Calculated properties

r2SCAN+rVV10 gives the band of the O-H stretch of OH bonded to Ga (mixed with the O-H stretch of OH bonded to In and Zr; one mode per cell) at the reacting site after the step O-ZrCl3* + H2O → O-ZrCl2(OH)* + HCl (earlier: ZrCl4 binds at O-H and loses Cl as HCl) on amorphous InGaZnO₄ surface with 6.9 OH groups per nm² (1.2 nm² cell) (remark: not checked against measurements; one small patch, and a learned potential made the glass; other bonds also changed, which the equation doesn't show; the product may have lower forms) an integrated IR absorption intensity per cell, polarised along the surface normal of 10 km/mol.

PBE0-D3(BJ)//ωB97X-D3(BJ) predicts that the homogeneous gas reaction in which ZnCl₂ and SiH(CH₃)₃ swap ligands to yield ZnHCl and SiCl(CH₃)₃ (remark: not checked against measurements) has a singlet TS enthalpy relative to isolated reactants (T = 298 K) of 66.6 kJ mol⁻¹.

harmonic transition-state theory on r2SCAN+rVV10//rev-vdW-DF2 predicts that the reaction Cu(acac)* → Cu(CH3C(O)CHC(CH2)O)* + H* on Al/Cu-terminated η2-CuAl(001) (axes b < c < a) (acac: acetylacetonate) (remark: the same calculation in rev-vdW-DF2 missed its lab check on barriers) has a log10 of the forward rate constant in s⁻¹ at 200 °C of 3.4, a log10 of the forward rate constant in s⁻¹ at 300 °C of 5.1, a log10 of the forward rate constant in s⁻¹ at 400 °C of 6.3 and a 300 °C reverse rate constant per site at unit coverages, log10(k/s⁻¹) of 1.2.

r2SCAN + one-dimensional multiphonon theory with HSE06 coupling predicts that a Ta dopant on a Cd site in zinc-blende CdTe (net spin 0 μB at charge +3 and 1 μB at charge +2) (remark: other routes probably dominate; such values missed their lab check badly, and real capture can be far faster) has a hole capture cross section by direct multiphonon emission at 300 K for the defect in charge state +2 of 8.8e-24 cm².

LAK on r2SCAN geometries predicts that a Ga atom (bonded to 5 O; 2.61 Å from the defect) at interstitial H (charge -1; as a hydroxyl; nearest metals Zn at 2.6 Å, Ga at 2.6 Å, Zn at 2.7 Å, Zn at 2.8 Å and Ga at 2.9 Å) in a-GaZnO (Ga:Zn = 1:1) (remark: such values missed their lab check; a learned potential made the glass; metals trap two of the electrons) has a ⁷¹Ga C_Q of -12.4 MHz.

r2SCAN+rVV10 gives HfO₂ in the antipolar Pbca structure with a cation-site Ce doping level of 12.5% (clamped to the polar phase's (001) plane at 0% biaxial strain, in its own lowest orientation, one quasi-random Hf28Ce4O64 cell) (remark: not checked against measurements) a min(a_pc, b_pc, c_pc) of 5.073 Å, a pseudocubic lattice parameter b_pc, with a_pc ≤ b_pc ≤ c_pc of 5.091 Å and a long-axis lattice parameter of the pseudocubic cell of 5.272 Å.

rev-vdW-DF2 predicts that Sc(Me-amd)3 adsorbed on Al/Sc-terminated Al3Sc(111) precovered with 6.9 H per nm² (2.03 nm² cell, Me-amd: N,N'-dimethylacetamidinate) (remark: the search may have missed a lower arrangement of the layer) has a net QTAIM charge on the adsorbate of -0.53 e, an adsorbate-induced work function change of -1.44 eV and a highest harmonic wavenumber of the adsorbate of 3061 cm-1.

r2SCAN meta-GGA gives the H-S pair (interstitial H and S on Mo's site) in Mo (Im-3m) (108-site supercell, 2.95 Å apart, sharing no host neighbours, H beside 4 Mo) (remark: not checked against measurements) a binding energy (positive for attraction) of 0.245 eV.

CCSD(T)//ωB97X-D3(BJ) predicts that the gas-phase dissociative electron attachment e⁻ + W(CO)3(NH3) → W(CO)2(NH3)⁻ + CO (remark: not checked against measurements) has a thermochemical reaction threshold ΔE(0 K) of 1.88 eV.

rev-vdW-DF2 gives CH₃CH(CH₃)OH* → CH₃CH(CH₃)O* + H* on Ir(111) precovered with 2.9 PF₃/nm² (1.03 nm² cell) (remark: this method missed its lab check on clean surfaces' barriers) an intrinsic activation energy of the surface step, from the adsorbed reactant of 0.74 eV and an E_TS(covered) − E_TS(clean), both relative to the gas phase of -0.04 eV.

r2SCAN+rVV10 gives the reaction SiCl4 → SiCl3* + Cl* (dissociative adsorption) on unpassivated Rh(111) surface (0.99 nm² cell) (remark: r2SCAN+rVV10's magnetism here may be an artefact) a ΔZPE‡ (transition state minus adsorbed state) of -0.01 eV, a ZPE(TS) − ZPE(separated reactants) of -0.01 eV, a ZPE(adsorbed state before reaction) − ZPE(separated reactants) of 0.01 eV and a ZPE correction to the reaction energy, separated reactants → product of -0.01 eV.

LAK on r2SCAN geometries gives an O vacancy holding one H (charge 0; with one electron trapped on metals) in a-InGaZnO (In:Ga:Zn = 1:4:1) (remark: not checked against measurements; a learned potential made the glass; such forms are almost never the stable ones; most sites may ionize in a larger cell; some sites aren't minima in HSE06; some sites have a separate and much higher structure than the next lower charge's) a σ of the entire EPR pattern (In, Ga and H hfs), avg. of 21 sites of 216.6 mT, a minimum standard deviation of the full EPR spectrum due to In, Ga and H hyperfine coupling among 21 sites of 49.9 mT, a standard deviation σ of the entire electron paramagnetic resonance spectrum due to indium, gallium and hydrogen hyperfine splittings, largest of 21 sites of 787.5 mT and a 1σ spread of ΔB_rms for the full ESR pattern from In, Ga and H hyperfine splittings (21 sites) of 223.8 mT.

HSE06 on r2SCAN geometries gives an O atom (bonded to 2 In and 2 Ga; 2.75 Å from the defect) at an O vacancy (charge 0; the missing O was bonded to 1 In and 2 Ga; nearest metals Ga at 1.5 Å, In at 1.9 Å, Ga at 2.2 Å, Ga at 3.4 Å and Ga at 3.5 Å) in a-InGaZnO (In:Ga:Zn = 3:2:1) (remark: such values missed their lab check; a learned potential made the glass) a C_Q(¹⁷O) of 3.33 MHz.

r2SCAN meta-GGA gives an O atom (bonded to 2 In and 2 Zn at 1.98 to 2.21 Å) in amorphous In-Ga-Zn oxide (In:Ga:Zn = 2:1:3) (defect-free, quenched sample 6) (remark: such values missed their lab check; a learned potential made the glass) a C_Q(¹⁷O) of 1.20 MHz and an asymmetry parameter of the nuclear quadrupole interaction of 0.59.

r2SCAN+rVV10//rev-vdW-DF2 predicts that dissociation of adsorbed AlClI into AlI* and Cl* on Al-terminated NiAl(100) (remark: this method puts whole depositions too far uphill) has a reaction energy with each species adsorbed separately of -0.58 eV.

RPBE predicts that CuPd (Pm-3m) (in tension along [100], other stresses relaxed) (remark: not checked against measurements; so low a stress is rough, and there may be a later peak; in r2SCAN an instability sets in before the peak) has a nominal tensile strain at the stress maximum of 7.5 %.